compound; space group; case; theory; remark; A_dip(⁹³Nb) in the convention A∥ = A_iso + 2A_dip [MHz]
diamond cubic Si; Fd-3m; interstitial Nb, charge +1, spin 1, about C3v symmetry, nucleus: Nb with 10 Si at 2.44 to 2.81 Å, part of the defect and with the most spin; HSE06; "transition-metal guests' couplings missed their lab check; sensitive to the k-mesh; the orbital term is left out, and may be large"; -18.5